DFT results

Formula	Symmetry	Case	Theory	Remark	Result
tetragonal ordered AlSb0.5As0.5	P4/mmm	uniaxial [110] strain of +2.4%	PBEsol	without LO-TO splitting	highest phonon wavenumber at q = 0 (without LO–TO splitting) 286 cm⁻¹
InGa6P7	R3m	-	revPBE0+SOC	-	calculated band gap 2.67 eV
tetragonal Cs2AlBr5	P4/mmm	-	r²SCAN	without LO-TO splitting	highest phonon wavenumber at q = 0 (without LO–TO splitting) 308 cm⁻¹
tetragonal Mn8B3C	P422	-	PBEsol+DMFT	-	largest long-lived d-shell local moment in the paramagnetic state 0.409 μB; highest instantaneous on-site magnetic moment of the d electrons 1.985 μB; m*/m_band 1.504